{"compound": "Ga dangling bond (backed by three N) with added F near the interface of SiO2 on the polar faces of GaN", "system": "0.6 Å inside GaN from interface 1, SiO2/GaN on the (0001) Ga face", "method": "DFT-HSE06", "remark": "one site in one model", "spin-only total magnetic moment of the supercell, charge state 0 [μB]": 0.00, "closest-neighbor bond length of the F atom, to Ga, charge state 0 [Å]": 1.779, "Q(F) from IAO analysis, charge state 0 [e]": -0.54}